Relaxed structures from a DFT study of S on Si's site next to a vacancy of Si in Si (Fd-3m)

They can include metastable forms and reference structures, such as a clean host or a free molecule. Learned potentials proposed many of the starting structures, and made any amorphous part.

A periodic cell (SSi254, charge -1, net moment 1 μB), relaxed in DD-r2SCAN (8.5% exact exchange):
255
Lattice="-10.8755 10.8755 10.8755 10.8755 -10.8755 10.8755 10.8755 10.8755 -10.8755" pbc="T T T"
Si 8.172 10.872 -8.153
Si 9.514 6.798 -6.796
Si 6.808 9.524 -6.806
Si 12.234 9.512 -6.793
Si 8.153 8.154 -5.435
Si 13.594 8.154 -5.435
Si 5.415 10.795 -5.401
Si 8.153 13.583 -5.431
Si 5.437 16.306 -5.433
Si 4.07 4.114 -4.064
Si 6.811 6.782 -4.064
Si 12.234 6.795 -4.076
Si 9.514 9.515 -4.079
Si 6.782 12.212 -4.095
Si 4.081 14.942 -4.075
Si 5.404 8.152 -2.776
Si 5.427 2.733 -2.726
Si 16.312 2.713 -2.714
Si 8.172 5.434 -2.715
Si 13.596 5.437 -2.718
Si 10.877 8.162 -2.717
Si 8.147 10.871 -2.721
Si 5.435 13.567 -2.723
Si 4.073 1.368 -1.364
Si 6.794 4.082 -1.363
Si 12.232 4.078 -1.359
Si 17.67 4.077 -1.358
Si 4.07 6.783 -1.394
Si 9.52 6.8 -1.356
Si 6.771 9.496 -1.392
Si 4.053 12.158 -1.434
Si 9.511 12.233 -1.359
Si 6.792 14.94 -1.362
Si 4.079 17.666 -1.359
Si 16.291 -0.006 0.034
Si 2.708 2.723 -0.004
Si 8.149 2.724 -0.005
Si 13.598 2.72 -0.002
Si 19.028 2.716 0.003
Si 5.427 5.445 -0.013
Si 10.879 5.445 0.002
Si 16.312 5.433 0.006
Si 2.721 8.148 -0.027
Si 8.146 8.162 -0.014
Si 5.432 10.866 -0.024
Si 2.728 13.549 -0.04
Si 5.441 16.304 0
Si 2.716 19.028 -0.004
Si 9.491 -1.329 1.346
Si 6.778 1.37 1.349
Si 12.203 1.376 1.343
Si 1.358 6.799 1.345
Si 6.79 6.799 1.35
Si 4.073 9.509 1.343
Si 1.358 12.223 1.343
Si 6.791 12.229 1.346
Si 4.075 14.928 1.337
Si 14.947 -1.401 1.409
Si 1.362 1.359 1.36
Si 17.676 1.351 1.368
Si 4.073 4.083 1.351
Si 9.505 4.09 1.352
Si 14.953 4.071 1.369
Si 12.238 6.8 1.365
Si 9.51 9.517 1.354
Si 1.359 17.661 1.35
Si -1.352 20.39 1.355
Si 10.846 -2.674 2.711
Si 2.715 -0.003 2.722
Si 8.123 0.007 2.712
Si 13.552 0.018 2.7
Si 0.002 2.722 2.719
Si 5.425 2.726 2.717
Si 10.864 2.739 2.714
Si 16.29 2.685 2.725
Si 2.716 5.444 2.712
Si 8.149 5.446 2.717
Si 13.596 5.438 2.724
Si -0.003 8.152 2.711
Si 5.436 8.161 2.712
Si 10.873 8.161 2.719
Si 2.722 10.872 2.709
Si 8.159 10.883 2.716
Si 0.001 13.587 2.709
Si 5.448 13.598 2.712
Si 2.721 16.297 2.705
Si 0.002 19.025 2.716
Si 16.292 -2.756 2.798
S 12.158 -1.283 4.002
Si 9.491 1.372 4.048
Si 9.56 -4.071 4.135
Si 6.786 -1.364 4.083
Si 14.947 1.309 4.119
Si -1.352 1.364 4.08
Si 4.073 1.36 4.081
Si 1.362 4.083 4.076
Si 6.793 4.08 4.075
Si 12.236 4.078 4.083
Si 17.66 4.058 4.083
Si -1.365 6.791 4.075
Si 4.079 6.799 4.074
Si 9.515 6.799 4.079
Si -4.078 9.52 4.076
Si 1.357 9.515 4.073
Si 6.798 9.518 4.074
Si -1.365 12.241 4.078
Si 4.083 12.234 4.072
Si 1.359 14.948 4.072
Si 4.074 17.663 4.075
Si 14.874 -3.814 4.368
Si 16.28 -5.38 5.442
Si 8.15 -2.72 5.439
Si 0.002 0.003 5.446
Si 5.431 0.001 5.442
Si 10.846 0.008 5.393
Si 2.716 2.723 5.442
Si 8.148 2.72 5.444
Si 13.595 2.71 5.436
Si -0.002 5.437 5.439
Si 5.435 5.44 5.441
Si 10.873 5.437 5.44
Si -2.721 8.155 5.436
Si 2.716 8.155 5.436
Si 8.155 8.159 5.44
Si -0.003 10.875 5.433
Si 5.435 10.872 5.438
Si -2.73 13.608 5.433
Si 2.721 13.591 5.434
Si 0.002 16.311 5.433
Si 10.938 -5.385 5.533
Si 14.871 -1.651 6.534
Si 12.414 -3.925 6.647
Si 9.52 -6.784 6.786
Si 6.796 -4.085 6.804
Si 4.074 -1.356 6.807
Si 9.56 -1.416 6.791
Si 12.281 1.29 6.772
Si 1.359 1.369 6.809
Si 6.799 1.352 6.803
Si -1.36 4.076 6.799
Si 4.079 4.078 6.804
Si 9.523 4.065 6.799
Si -4.075 6.793 6.801
Si 1.359 6.795 6.799
Si 6.801 6.793 6.801
Si 12.235 6.796 6.8
Si -6.797 9.521 6.796
Si -1.361 9.515 6.796
Si 4.079 9.509 6.797
Si 9.511 9.52 6.803
Si -4.085 12.245 6.795
Si 1.362 12.229 6.795
Si 6.793 12.231 6.797
Si 4.078 14.949 6.798
Si -1.356 14.951 6.795
Si 13.658 -0.168 8.02
Si 13.535 -5.394 8.113
Si 10.936 -2.813 8.106
Si 8.188 -0.012 8.131
Si 10.887 2.67 8.126
Si -2.727 10.878 8.148
Si 0.003 13.593 8.15
Si 10.87 -8.145 8.158
Si 8.159 -5.444 8.163
Si 5.439 -2.719 8.159
Si 2.721 0.014 8.173
Si 0 2.731 8.176
Si 5.441 2.719 8.166
Si -2.716 5.432 8.165
Si 2.718 5.44 8.166
Si 8.159 5.429 8.163
Si 13.594 5.428 8.155
Si -5.44 8.154 8.155
Si -0.002 8.154 8.158
Si 5.437 8.152 8.164
Si 10.873 8.156 8.158
Si 2.72 10.87 8.157
Si 8.145 10.875 8.17
Si 9.516 -9.513 9.515
Si 12.244 -6.784 9.503
Si 4.078 -4.079 9.521
Si 9.518 -4.067 9.504
Si 1.359 -1.353 9.523
Si 6.812 -1.36 9.508
Si 12.238 -1.391 9.461
Si 9.524 1.345 9.512
Si 4.075 1.382 9.542
Si 12.237 4.048 9.497
Si 1.361 4.097 9.547
Si 6.792 4.081 9.53
Si -1.352 6.795 9.53
Si 4.081 6.794 9.528
Si 9.516 6.795 9.518
Si -4.083 9.519 9.515
Si 1.36 9.512 9.517
Si 6.785 9.512 9.536
Si -1.37 12.243 9.504
Si 4.077 12.226 9.523
Si 10.897 -0.026 10.846
Si 10.87 -5.439 10.864
Si 2.721 -2.715 10.879
Si 8.156 -2.728 10.875
Si 0.001 0.01 10.883
Si 5.448 0.007 10.872
Si -2.714 2.723 10.881
Si 8.161 2.713 10.872
Si 2.728 2.759 10.921
Si 5.435 5.442 10.903
Si 10.876 5.418 10.863
Si 0.012 5.469 10.925
Si -2.727 8.151 10.874
Si 2.719 8.159 10.884
Si 8.154 8.15 10.887
Si -10.873 10.876 10.873
Si -5.451 10.877 10.869
Si -0.011 10.88 10.855
Si 9.516 -6.796 12.232
Si 6.792 -4.078 12.24
Si 4.083 -1.353 12.236
Si 9.519 -1.359 12.222
Si 1.358 1.377 12.248
Si 6.791 1.373 12.241
Si -1.352 4.082 12.249
Si 9.511 4.078 12.237
Si -4.076 6.792 12.243
Si -6.802 9.514 12.234
Si 4.053 4.153 12.311
Si 1.406 6.823 12.304
Si 6.783 6.814 12.257
Si 8.145 -5.451 13.595
Si 5.435 -2.719 13.599
Si 2.722 0.01 13.598
Si 8.159 0.003 13.587
Si 0.022 2.749 13.621
Si 5.432 2.743 13.604
Si 8.147 5.44 13.598
Si -2.687 5.463 13.607
Si -5.444 8.153 13.593
Si 2.784 5.575 13.763
Si 4.079 -4.078 14.962
Si 1.357 -1.353 14.955
Si -1.357 1.373 14.954
Si 4.073 1.376 14.961
Si -4.064 4.087 14.955
Si 1.364 4.135 14.986
Si 6.771 4.11 14.974
Si 2.716 -2.717 16.315
Si -0.003 0.008 16.318
Si 5.436 0.007 16.309
Si -2.719 2.72 16.323
Si 2.721 2.746 16.322
Si -5.437 5.435 16.313
Si 1.358 1.375 17.671
Si 2.716 0.007 19.026
Si 1.362 -1.357 20.387

A periodic cell (SSi254, charge +1, net moment 1 μB), relaxed in r2SCAN:
255
Lattice="-10.8885 10.8885 10.8885 10.8885 -10.8885 10.8885 10.8885 10.8885 -10.8885" pbc="T T T"
Si 10.888 8.171 -8.17
Si 8.168 10.894 -8.169
Si 6.812 9.529 -6.806
Si 10.88 5.445 -5.443
Si 8.171 8.168 -5.444
Si 5.448 10.89 -5.45
Si 8.153 13.611 -5.432
Si 5.444 16.32 -5.432
Si 6.81 6.801 -4.087
Si 12.246 6.807 -4.085
Si 9.532 9.53 -4.083
Si 6.801 12.246 -4.077
Si 4.079 14.968 -4.077
Si 8.162 5.441 -2.718
Si 13.606 5.442 -2.727
Si 5.45 8.17 -2.73
Si 10.891 8.168 -2.719
Si 8.17 10.89 -2.723
Si 5.443 13.61 -2.716
Si 2.723 16.337 -2.723
Si 4.082 1.362 -1.359
Si 14.972 1.362 -1.363
Si 6.798 4.075 -1.36
Si 12.248 4.071 -1.372
Si 17.691 4.081 -1.373
Si 4.091 6.798 -1.377
Si 9.529 6.803 -1.362
Si 6.814 9.525 -1.365
Si 4.083 12.25 -1.364
Si 1.362 4.104 -1.345
Si 6.783 14.95 -1.313
Si 0 0.011 0.002
Si 5.443 0.001 -0.001
Si 10.886 0.009 0.018
Si 16.333 0 -0.002
Si 2.713 2.727 0.004
Si 8.162 2.712 -0.007
Si 13.61 2.723 -0.002
Si 5.432 5.444 0.005
Si 10.89 5.438 -0.007
Si 2.748 8.209 -0.043
Si 8.169 8.164 0
Si 0.042 10.915 -0.043
Si 5.46 10.897 -0.011
Si 2.73 13.628 -0.011
Si 8.169 13.601 0.021
Si 5.434 16.336 0.021
Si 1.387 6.866 1.311
Si 4.109 9.534 1.346
Si -1.301 9.554 1.311
Si 1.367 12.276 1.345
Si 4.078 -1.352 1.364
Si 9.52 -1.354 1.372
Si 14.98 -1.36 1.37
Si 20.413 -1.357 1.356
Si 1.348 1.383 1.375
Si 6.785 1.375 1.363
Si 12.25 1.37 1.37
Si 17.696 1.365 1.357
Si 4.036 4.114 1.37
Si 9.526 4.077 1.354
Si 14.975 4.086 1.357
Si 6.805 6.801 1.358
Si 12.253 6.803 1.356
Si 9.53 9.529 1.358
Si 6.81 12.243 1.374
Si 4.076 14.977 1.374
Si 1.362 17.697 1.358
S 0.077 8.244 2.63
Si 5.435 -2.714 2.727
Si 10.886 -2.724 2.726
Si 16.339 -2.723 2.726
Si 2.71 0.015 2.723
Si 8.151 0.013 2.725
Si 13.608 -0.002 2.723
Si 5.412 2.747 2.724
Si 10.887 2.729 2.726
Si 16.326 2.716 2.716
Si -0.024 2.756 2.733
Si 8.165 5.44 2.718
Si 13.615 5.447 2.719
Si 5.447 8.165 2.719
Si 10.892 8.167 2.718
Si 2.745 10.912 2.677
Si 8.17 10.88 2.729
Si -0.002 13.613 2.719
Si 5.444 13.611 2.721
Si 2.713 16.337 2.729
Si 2.657 5.491 2.754
Si -2.676 10.824 2.754
Si 1.391 9.558 4.029
Si 4.077 -4.078 4.086
Si 9.525 -4.085 4.085
Si 1.358 -1.354 4.085
Si 12.247 -1.363 4.083
Si 6.778 -1.335 4.086
Si -1.372 1.373 4.088
Si 4.015 1.425 4.087
Si 9.521 1.368 4.082
Si 14.968 1.358 4.082
Si 6.796 4.088 4.081
Si 12.251 4.091 4.082
Si 17.68 4.07 4.093
Si 1.161 4.261 4.112
Si 4.079 6.812 4.083
Si 9.528 6.804 4.077
Si -3.906 9.328 4.112
Si 6.806 9.52 4.087
Si -1.355 12.247 4.083
Si 4.085 12.252 4.087
Si -4.079 14.963 4.082
Si 1.353 14.973 4.087
Si 6.803 14.97 4.087
Si -1.363 17.695 4.077
Si 2.72 -2.716 5.45
Si 8.152 -2.712 5.438
Si 13.614 -2.725 5.437
Si -0.005 0.01 5.442
Si 5.403 0.041 5.441
Si 10.885 0.004 5.437
Si 8.159 2.726 5.444
Si 13.611 2.726 5.439
Si 2.616 2.827 5.431
Si 5.435 5.445 5.446
Si 10.89 5.45 5.444
Si 2.681 8.143 5.424
Si 8.166 8.159 5.446
Si -5.34 10.783 5.43
Si -0.024 10.848 5.424
Si 5.438 10.88 5.441
Si -2.722 13.602 5.446
Si 2.714 13.605 5.44
Si 8.165 13.604 5.442
Si -5.441 16.326 5.444
Si 5.437 16.332 5.442
Si -0.319 5.709 5.453
Si -2.458 7.848 5.453
Si 6.8 -4.08 6.8
Si 12.254 -4.089 6.794
Si 9.521 -1.356 6.794
Si 14.978 -1.363 6.793
Si 4.081 -1.348 6.812
Si 1.343 1.388 6.799
Si 6.791 1.37 6.803
Si 12.247 1.368 6.793
Si -1.409 4.122 6.814
Si 4.053 4.098 6.799
Si 9.523 4.089 6.801
Si -4.045 6.758 6.814
Si 1.284 6.822 6.797
Si 6.799 6.802 6.807
Si 12.252 6.811 6.806
Si -6.779 9.51 6.799
Si -1.345 9.451 6.797
Si 4.053 9.528 6.787
Si 9.529 9.524 6.804
Si -4.069 12.22 6.799
Si 1.361 12.22 6.787
Si 6.801 12.244 6.802
Si -6.797 14.958 6.803
Si -1.365 14.966 6.807
Si 4.077 14.968 6.802
Si 10.889 -2.721 8.144
Si 13.623 0.013 8.14
Si 2.686 5.455 8.149
Si -2.712 10.853 8.149
Si 10.892 -8.158 8.173
Si 8.161 -5.448 8.151
Si 13.611 -5.449 8.159
Si 5.452 -2.718 8.173
Si 2.715 0.017 8.161
Si 8.161 0.001 8.159
Si -0.012 2.749 8.156
Si 5.426 2.729 8.161
Si 10.891 2.729 8.158
Si -2.753 5.414 8.234
Si 8.162 5.441 8.171
Si -5.418 8.155 8.156
Si 0.019 8.186 8.222
Si 5.424 8.162 8.152
Si 10.89 8.17 8.17
Si -8.15 10.882 8.161
Si 2.717 10.884 8.172
Si 8.163 10.885 8.161
Si -5.438 13.593 8.16
Si -0.004 13.591 8.152
Si 5.44 13.607 8.159
Si 4.081 -4.083 9.521
Si 9.528 -4.082 9.501
Si 1.366 -1.354 9.528
Si 6.825 -1.36 9.543
Si 12.261 -1.349 9.481
Si -1.364 1.374 9.523
Si 4.084 1.36 9.529
Si 9.52 1.369 9.512
Si 1.353 4.089 9.529
Si 6.797 4.076 9.529
Si 12.247 4.092 9.523
Si -6.793 6.803 9.523
Si -1.365 6.802 9.546
Si 4.062 6.806 9.517
Si 9.524 6.807 9.526
Si -9.521 9.533 9.528
Si -4.078 9.52 9.529
Si 6.793 9.526 9.516
Si -1.361 12.229 9.518
Si 1.374 9.541 9.567
Si 8.162 -8.163 10.875
Si 5.447 -5.448 10.875
Si 10.859 -5.416 10.903
Si 8.194 -2.751 10.903
Si 2.732 -2.721 10.891
Si 0.003 0.007 10.884
Si 5.449 -0.009 10.893
Si 2.722 2.721 10.887
Si 8.166 2.71 10.894
Si 0.001 5.444 10.902
Si 5.434 5.44 10.881
Si 10.885 5.447 10.888
Si -8.16 8.169 10.884
Si -2.723 8.168 10.902
Si 2.731 8.165 10.907
Si 8.159 8.168 10.882
Si 9.523 4.084 12.246
Si 6.799 6.805 12.242
Si 9.505 -6.794 12.257
Si 6.816 -4.105 12.257
Si 4.105 -1.374 12.263
Si 6.836 1.314 12.258
Si 1.37 1.356 12.252
Si -1.357 4.08 12.262
Si 4.096 4.064 12.251
Si -4.087 6.81 12.262
Si 1.367 6.799 12.261
Si 8.131 -5.479 13.618
Si 5.477 -2.746 13.622
Si 2.737 -0.011 13.612
Si 0.008 2.714 13.615
Si 5.469 2.69 13.612
Si -2.724 5.443 13.615
Si 2.735 5.43 13.614
Si 8.161 5.443 13.607
Si 4.094 -4.093 14.976
Si 1.368 -1.364 14.973
Si 4.147 1.294 14.975
Si -1.357 1.355 14.975
Si 1.386 4.057 14.974
Si 4.09 6.8 14.971
Si 2.732 -2.726 16.33
Si 0.006 -0.001 16.338
Si 2.763 2.681 16.33
Si 0.009 5.43 16.326
Si 1.374 1.36 17.7
Si -1.358 4.078 17.688
Si -1.361 1.36 20.41
